- clean Si(001)-(2×1), reaction NH3(g) → NH2* + H* (dissociative adsorption) at neighbouring atoms of two dimers in one row (bare Si and bare Si), 2.36 nm² surface cell: transition-state theory on rev-vdW-DF2//r2SCAN+rVV10 (remark: r2SCAN+rVV10 missed its lab check on barriers; the path was followed in a higher electronic state) log10 of the reaction rate per free site in s⁻¹ from the gas at 1 Torr and 600 °C 4.9, log10 of the reaction rate per free site in s⁻¹ from the gas at 1 Torr and 800 °C 4.4, log10 of the reaction rate per free site in s⁻¹ from the gas at 1 Torr and 1000 °C 4.1, log k (base 10, s⁻¹) referenced to the adsorbed state, T = 400 °C 6.4, log k (base 10, s⁻¹) referenced to the adsorbed state, T = 600 °C 7.8, log k (base 10, s⁻¹) referenced to the adsorbed state, T = 800 °C 8.7
- low-cristobalite SiO2(101) surface with 4.9 F per 100 Å², etch step (*O)3SiF + FNO(g) → (*O)2SiF2 + *ONO (FNO breaking the Si-O back bond), 1.63 nm² surface cell: transition-state theory on RPBE//r2SCAN+rVV10 (remark: r2SCAN+rVV10 missed its lab check on barriers; a lower path may exist) log10 of the reaction rate per free site in s⁻¹ from the gas phase at 1 Torr and 25 °C -18.7, log10 of the reaction rate per free site in s⁻¹ from the gas phase at 1 Torr and 250 °C -10.1, log10 of the reaction rate per free site in s⁻¹ from the gas phase at 1 Torr and 600 °C -5.4